Calculated properties

β-Si3N4(0001) (clean, reconstructed surface), one impact of a neutral 5 eV H atom, θ = 0°, aim point 0.1 Å from the topmost Si, impact parameter 0.10 Å to an Si 0.6 Å below the top and 1.66 Å to an N at the top, T = 0 K by RPBE molecular dynamics (remark: not checked against measurements; one trajectory, not a mean) -> number of the slab's bonds left broken 0.00
α-Al2O3 (R-3c), Ta on Al's site, charge -3, spin 1/2, about C1 symmetry, nucleus: Al with 6 O at 1.86 to 2.07 Å, 3.59 Å from the atom with the most spin by DFT-HSE06 (remark: this charge is never the stable one; the isotropic part lacks core polarization) -> isotropic ²⁷Al hyperfine coupling a 12.4 MHz, axial ²⁷Al hyperfine coupling b (A∥ = a + 2b) 0.87 MHz
hydroxylated monoclinic HfO2(-111), with 2.3 terminal OH and 2.3 bridging OH per nm², band of the rock of CH3 bonded to Si (the 3rd highest in wavenumber of 3 such; one mode per cell) at the reacting site after the step O-H* + SiMe3Cl → O-SiMe3* + HCl, 1.3 nm² cell by DFT-PBEsol (remark: not checked against measurements; the product may have lower forms) -> infrared intensity (per cell, field normal to the surface) 0.0 km/mol
the reaction Ni(CH2CHCH2)(Cp)* → Ni(CH2CCH2)(Cp)* + H* on Si-terminated NiSi2(111) precovered with 7.8 Cl per nm², 1.15 nm² cell by RPBE//rev-vdW-DF2 (remark: the surface itself rearranges; the layer rearranges into a higher form than its reference, and a lower one may exist) -> activation barrier from the adsorbed reactant 4.29 eV, energy of the transition state relative to the gas-phase reactant 4.27 eV
hydroxylated α-cristobalite SiO2(101) (single silanols, 4.9 OH/nm²), band of the C-O stretch of O bonded to C and Hf (mixed with the rock of CH3 bonded to C; the higher in wavenumber of 2 such; one mode per cell) at the reacting site after the step O-HfCl3* + iPrOH → O-HfCl2(OiPr)* + HCl (earlier: HfCl4 binds at O-H and loses Cl as HCl), computational cell 1.6 nm² in area by DFT-PBEsol (remark: not checked against measurements; another conformer than in r2SCAN+rVV10; the product may have lower forms; rough, from few k-points) -> infrared intensity (per cell, summed over both in-plane directions) 310 km/mol
diamond cubic Si (Fd-3m), Te on Si's site next to Te on Si's site, charge +1, spin 1/2, about C3v symmetry, nucleus: Si with 3 Si at 2.33 to 2.34 Å and 1 Te at 2.57 Å, with the most spin, mean of 3 alike by DFT-HSE06 (remark: probably depends on the cell's size; the isotropic part lacks core polarization) -> principal ²⁹Si hyperfine value (smallest in size) -2.07 MHz, principal ²⁹Si hyperfine value (middle in size) -2.16 MHz, principal ²⁹Si hyperfine value (largest in size) -29.9 MHz
Co (cobalt metal) (P63/mmc), pure shear stress on the (11-22) plane in the [-1-123] direction by DFT-PBEsol -> true shear stress (at 14.9% shear strain) 12.5 GPa, true shear stress (at 15.8% shear strain) 12.0 GPa, true shear stress (at 17.5% shear strain) 10.2 GPa
InGaZnO4 in the amorphous state, reaction Zn-O + NH3 → Zn-NH2 + H-O of one molecule with one Zn-O bond, at one 1.95 Å bond picked for a low transition state and for a low product, with the attacked Zn bonded to 4 O, and the leaving O to 2 Zn, 1 Ga and 1 In at angles of 90°, 104° and 157° to the bond by r2SCAN on r2SCAN+rVV10 geometries (remark: barely checked against measurements; a learned potential made the glass; other bonds change too; probably about 0.2 eV too low, to judge by coupled cluster on molecules; the search is unsure in glasses with a metal; the attacked bond doesn't fully break; a higher saddle may lie on the way) -> transition-state energy (relative to the free gas and the empty glass) 0.32 eV
initially bare rutile TiO2(110), after replacing 7.8 O per nm² by S, 1.15 nm² cell by HSE06//r2SCAN+rVV10 (remark: sensitive to the slab's thickness) -> shift of the vacuum level from the unmodified surface (against the potential deep in the slab) 0.65 eV
the reactant complex of the gas-phase protolysis Al(CH3O)(CH3)Cl + CH3OH → Al(CH3O)2Cl + CH4, singlet by PBE0-D3(BJ)//ωB97X-D3(BJ) (remark: not checked against measurements) -> enthalpy at 298 K relative to the separated reactants -93.5 kJ/mol
the gas-phase abstraction Rh(Me-amd)(CO)2 + Br → Rh(CH3NC(CH2)NCH3)(CO)2 + HBr, Me-amd: N,N'-dimethylacetamidinate by PW6B95-D3(BJ)//ωB97X-D3(BJ) (remark: the same calculation in ωB97M-V missed its lab check on activation energies; the saddle lies below the separated products) -> activation enthalpy at 298 K (from separated reactants, doublet path) 27.7 kJ/mol
a single Pt adatom on Cu(111) under 1.5% of biaxial tension by RPBE (remark: not checked against measurements) -> hopping diffusion barrier in the easiest direction 0.048 eV
zinc-blende GaP (F-43m), Nb on Ga's site, charge +2 by DFT-r2SCAN -> Bader charge of P (mean over 4 atoms 2.4 Å from the defect's centre) -0.91 e, Bader charge of Ga (mean over 12 atoms 3.9 Å from the defect's centre) 0.80 e
AlN(10-10), clean surface, band of the C-H stretch of CH3 bonded to N (the highest in wavenumber of 6 such; one mode per cell) at the reacting site after the step Hf(NMe2)4 → Hf(NMe2)3* + NMe2*, computational cell 0.9 nm² in area by rev-vdW-DF2 (remark: the product may have lower forms) -> harmonic wavenumber 3122 cm-1
NH/TiN(111) (1 ML, bulk-continuation N sites), surface Ti atom (bonded to 3 N, and to O of the adsorbate; 0.7 Å above the adsorbate-free surface's top heavy atom) beside adsorbed atomic O, adsorption density 1.08 nm⁻² by r2SCAN+rVV10 (remark: an idealized termination; a bond of the surface opens) -> bond length Ti-N 1.99 Å, bond length Ti-O (to the adsorbate) 1.64 Å
a-Al2O3/a-InGaZnO4 stack, O atom (bonded to 1 H at 0.97 Å, 1 Ga at 2.08 Å, 1 Zn at 2.23 Å and 1 In at 2.26 Å; bonded to the added H; 0.9 Å into the amorphous InGaZnO4 from the interface) at an O vacancy with added H and F (charge +2; 0.6 Å into the amorphous InGaZnO4 from the interface) in a stack by r2SCAN ΔSCF on HSE06 geometries (remark: atoms' shifts narrowly missed their lab check; one small model of the interface; includes a wider rearrangement of the stack; an unsure alignment) -> core-level O 1s binding-energy shift (relative to the same atom without the defect) 2.30 eV
Na2Si2O5 in the amorphous state, one H2 molecule by r2SCAN on r2SCAN+rVV10 geometries (remark: not checked against measurements; a learned potential made the glass) -> solution energy at the lowest site (from the free gas, negative if bound, median over 5 cells) -0.07 eV
an N vacancy near the interface of amorphous Al2O3 on amorphous Si3N4, 4.1 Å into the amorphous Si3N4 from interface 2, at a site bonded to 2 Si by HISS (remark: one site in one model; its rebonding leaves an atom further out short of a bond; the same calculation in HSE06 missed its lab check) -> effective correlation energy U (charge +1) 2.98 eV
a-InGaO (In:Ga = 1:5), O atom (bonded to 3 Ga; 3.45 Å from the defect) at an O vacancy holding one H (charge -1; as H on metal; the missing O was bonded to 3 Ga; nearest metals Ga at 1.7 Å, Ga at 1.8 Å, Ga at 2.2 Å, In at 3.2 Å and Ga at 3.4 Å) by DFT-r2SCAN (remark: not checked against measurements; a learned potential made the glass; metals trap two of the electrons, and in HSE06 such forms are almost never as stable as charge +1; without the cell's charged background, about 0.2 eV higher per unit of positive charge; with the core hole its sign may differ) -> initial-state O 1s binding-energy shift (relative to its element's mean in the defect-free film) 0.39 eV, initial-state O 1s binding-energy shift (relative to the same atom without the defect) -0.03 eV
clean Si0.25Ge0.75(001)-2×1, band of the torsion of BH2 bonded to Si (one mode per cell) at the reacting site after the step BH3(g) → BH2* + H* (at the two atoms of one dimer (bare Si and bare Si)), computational cell 2.5 nm² in area by rev-vdW-DF2 (remark: the product may have lower forms) -> harmonic wavenumber 475 cm-1
interstitial hydrogen close to the interface between pseudomorphic In0.5Ga0.5P and GaAs(001), 5.3 Å into the In0.5Ga0.5P from interface 1, bonded to 1 P at charge +1, bonded to 1 Ga at charge -1, Fermi level at the VBM of GaAs, against H2 molecules by HISS (remark: one site in one model; its depth differs with its charge; not checked against measurements) -> formation energy (charge +1) 0.45 eV, formation energy (charge -1) 2.60 eV
added bromine atom in amorphous TiSi, in one cell, at the most stable site, with nearby atoms Ti 2.53, Ti 2.56, Ti 2.56, Ti 2.62, Ti 2.70, Ti 2.71, Ti 3.23 Å away, without zero-point energy by PBEsol on rescaled r2SCAN geometries (remark: not checked against measurements; a site's energy may be too low, if the glass itself settled; a most stable site has a host atom moved to another place, and a lower one may have been missed; a learned potential made the glass) -> solution energy at the most stable site (per atom, from Br2 gas) -0.11 eV
Ge(100)-(2×1), with one Cl on each dimer atom, etch step (*Ge)GeCl3 + HF(g) → *GeH + GeCl3F(g) (HF breaking the last Ge-Ge back bond; once the site has reacted with 2 Cl2), 1.28 nm² cell by HSE06-D3(BJ)//r2SCAN+rVV10 (remark: not checked against measurements; includes the strain of a crowded layer) -> adsorption energy before reaction (negative if bound) -0.27 eV
wurtzite gallium mononitride (P63mc), complex formed by a Li atom occupying a Ga lattice site and an Al atom occupying a Ga lattice site, charge -1, spin 1/2, about C1 symmetry, nucleus: Al with 4 N at 1.83 to 1.92 Å, part of the defect, 3.87 Å from the atom with the most spin by DFT-HSE06 (remark: the isotropic part lacks core polarization) -> isotropic ²⁷Al hyperfine coupling a -1.09 MHz, axial ²⁷Al hyperfine coupling b (A∥ = a + 2b) 0.31 MHz